First-principles data

HSE06 hybrid DFT predicts that Cs<sub>2</sub>Tl<sub>8</sub>Al<sub>10</sub>HfGe<sub>9</sub>O<sub>40</sub> (P1) has a static ε<sub>r</sub> of 13. r2SCAN meta-GGA predicts that YBeSi (P-6m2) has a calculated density of 3.97 g/cc, an E<sub>compound</sub> − E<sub>competing</sub> phases of -57 meV per atom, a cohesive energy of 4.90 eV per atom and a density of states at the Fermi energy of 0.39 per eV per atom. r2SCAN meta-GGA predicts that Lu2MoCo2 (Immm) has a shear modulus of 46 GPa and an elastic modulus (E) of 122 GPa. r2SCAN meta-GGA predicts that HfTaP2 (Imm2) (remark: the magnetic order is undecided) has a largest site-resolved magnetic moment of 0.12 Bohr magnetons, a volume magnetization μ<sub>0M</sub> of 0.08 T and a modulus of the electron spin polarization P(E<sub>F</sub>) of 39 %. G0W0 with spin-orbit coupling predicts that La<sub>3</sub>CI<sub>6</sub> (P-1) has a calculated electronic band gap of 1.4 eV. r2SCAN meta-GGA gives LuBeCrO<sub>4</sub> (Pnma) a calculated density of 6.81 g/cc, an E<sub>compound</sub> − E<sub>competing</sub> phases of 202 meV per atom and a cohesive energy of 6.20 eV per atom. r2SCAN meta-GGA predicts that TiTa<sub>4</sub>Fe<sub>6</sub>Sb<sub>5</sub> (I-4) (remark: the magnetic order is undecided) has a largest site-resolved magnetic moment of 1.30 Bohr magnetons, a volume magnetization μ<sub>0M</sub> of 0.04 T, a modulus of the electron spin polarization P(E<sub>F</sub>) of 100 % and an energy gain of the FM state over the most stable alternative spin configuration of 2 meV per magnetic atom. r2SCAN meta-GGA predicts that Be<sub>3</sub>SiO<sub>5</sub> (P2<sub>1</sub>) has a volume per atom of 8 Å³ per atom. G0W0 with spin-orbit coupling predicts that Cs<sub>3</sub>AgAl<sub>4</sub>O<sub>8</sub> (Cmcm) has a calculated electronic band gap of 4.5 eV. HSE06 hybrid DFT predicts that Tl<sub>2</sub>GaGe<sub>3</sub>SiBO<sub>12</sub> (I-4) has a calculated electronic band gap of 5.2 eV. r2SCAN meta-GGA predicts that InNbO<sub>3</sub> (Fd-3m) has a magnetization M of 0.0 Bohr magnetons per atom. the Bethe-Salpeter equation for an X-ray absorption spectrum (on r²SCAN's bands) gives Be<sub>2</sub>ClF<sub>7</sub> (Ama2) a Bethe–Salpeter Cl 1s photoabsorption cross section at the lowest-energy peak of 1.31 Mb. r2SCAN meta-GGA predicts that cubic perovskite barium ruthenate (Pm-3m) has a shear modulus of 100 GPa and an elastic modulus (E) of 252 GPa. r2SCAN meta-GGA gives BeGeN<sub>2</sub> (Pna2<sub>1</sub>) (temperature: 300) a r2SCAN Boltzmann-transport lattice thermal conductivity κ<sub>l</sub> along the best-conducting direction at 300 K of 69.17 W/m-K, a r2SCAN-BTE orientationally averaged lattice thermal conductivity at 300 K in the isotopically pure limit of 79.79 W/m-K, a four-phonon (4ph) share of scattering among the phonons responsible for heat transport at 300 K from the Peierls–Boltzmann equation in r2SCAN of 1.0 %, a phonon MFP at 50% of cumulative κ<sub>L</sub> at 300 K from the Boltzmann transport equation with r2SCAN of 300.6 nm, a κ<sub>lat</sub> along the a axis at 300 K from the phonon Boltzmann equation in r2SCAN of 66.04 W/m-K and a κ<sub>lat</sub>,b (300 K, BTE, r2SCAN) of 69.17 W/m-K. r²SCAN+rVV10 predicts that CuAgAsP<sub>3</sub> (P2<sub>1</sub>) has a calculated density of 5.18 g/cc, an E<sub>compound</sub> − E<sub>competing</sub> phases of 62 meV per atom and a cohesive energy of 3.54 eV per atom. r2SCAN meta-GGA predicts that Al<sub>2</sub>(CN<sub>2</sub>)<sub>3</sub> (R-3c) has a r2SCAN-calculated ε<sub>inf</sub> of 3.58. Boltzmann equation in r²SCAN, with Zr's mass set to 178.5 gives LiZrPdIn (F-43m) (temperature: 300, mass of: Zr, mass: 178.5) an off-diagonal share of the phonon thermal conductivity at 300 K from r2SCAN Boltzmann transport with one atomic species assigned a different mass of 1.82 %, a four-phonon scattering fraction for heat-carrying modes at 300 K from the Boltzmann transport equation with r2SCAN and an altered atomic mass for one element of 13.2 %, a mean free path above which phonons carry half of the heat at 300 K (Boltzmann transport equation, r²SCAN, altered mass for one element) of 31.7 nm, a lattice thermal conductivity along the a axis at 300 K from the Boltzmann transport equation in r2SCAN with the atomic mass of one element changed of 10.89 W/m-K, a b-direction κ<sub>ph</sub> at 300 K from the Peierls–Boltzmann equation at the r²SCAN level, with one element assigned a different atomic mass of 10.89 W/m-K and a phonon thermal conductivity in the c direction at 300 K from the BTE with r2SCAN force constants and one element assigned a different mass of 10.89 W/m-K. r2SCAN meta-GGA gives HfNb<sub>2</sub>Cu (P4/nmm) a calculated density of 10.23 g/cc, an E<sub>compound</sub> − E<sub>competing</sub> phases of 21 meV per atom, a cohesive energy of 5.85 eV per atom and a density of states at the Fermi energy of 0.96 per eV per atom. r²SCAN+rVV10 gives Ta9IrSb2 (P42/mmc) a calculated electronic band gap of 0.0 eV. HSE06 hybrid DFT predicts that ordered PbZr<sub>0.5</sub>Ti<sub>0.5</sub>O<sub>3</sub> (Amm2) has a calculated minimum direct band gap of 3.91 eV. r²SCANh gives NaBiNb4O4F16 (C2) a calculated electronic band gap of 5.5 eV. r2SCAN meta-GGA gives Hg<sub>2</sub>SiP<sub>2</sub>S (I-4m2) a shear modulus of 26 GPa and an elastic modulus (E) of 70 GPa. r2SCAN meta-GGA predicts that LiTi<sub>2</sub>Ru (Fm-3m) has a calculated density of 5.74 g/cc, an E<sub>compound</sub> − E<sub>competing</sub> phases of 150 meV per atom and a density of states at the Fermi energy of 0.76 per eV per atom. a symmetry test for piezoelectricity gives silver(I) chloride (P6<sub>3</sub>/mmc) a maximum thickness-extensional electromechanical coupling k_t² of 0.0 %, a d<sub>33</sub>,max of 0.0 pC/N, a magnitude of the longitudinal piezoelectric coefficient d<sub>33</sub> along c of 0.0 pC/N, a highest longitudinal piezoelectric stress constant of 0.00 C/m², a highest e<sub>31</sub>,f of a substrate-clamped film of 0.00 C/m² and a highest longitudinal piezoelectric g constant of 0.0 mV m/N.